Simulation summary

## B2 CoGa in Pm-3m, +1.6% uniaxial strain along [111]
revPBE+SOC results
near-Fermi-level density of states (DOS, window half-width ≈ 0.2 eV): 0.612 states/eV per atom
Fermi velocity averaged over the Fermi surface: 2.506 10⁵ m/s

## Zr2TiC in P63/mmc
r2SCAN meta-GGA results
near-Fermi-level density of states (DOS, window half-width ≈ 0.2 eV): 0.547 states/eV per atom

## monoclinic ZrTi2PtSi4 in Pm, No. 6, under biaxial strain of -1.5% in the (001) plane
rSCAN results
near-Fermi-level density of states (DOS, window half-width ≈ 0.2 eV): 0.485 states/eV per atom

## C15 ThOs2
DFT-LDA results
near-Fermi-level density of states (DOS, window half-width ≈ 0.2 eV): 0.862 states/eV per atom